First-principles data

Calculations on Co6Nb2B (space group Fm-3m, cubic) with r²SCAN yield a reflectance (450 nm) of 66 %, a reflectance (550 nm) of 63 %, a reflectance (633 nm) of 62 % and a reflectance (650 nm) of 61 %.
With r²SCAN, we obtain for CuY6Se5 (space group C2/m, monoclinic) a reflectance (450 nm) of 21 %, a reflectance (550 nm) of 31 %, a reflectance (633 nm) of 40 % and a reflectance (650 nm) of 42 %.
With r2SCAN+rVV10, we obtain for Bi4YLa2Ca (space group P2/m, monoclinic) a reflectance (450 nm) of 35 %, a reflectance (550 nm) of 30 %, a reflectance (633 nm) of 33 % and a reflectance (650 nm) of 33 %.
With r²SCAN, we obtain for Ni3IrGe4 (space group Pm) a reflectance (450 nm) of 49 %, a reflectance (550 nm) of 51 %, a reflectance (633 nm) of 53 % and a reflectance (650 nm) of 53 %.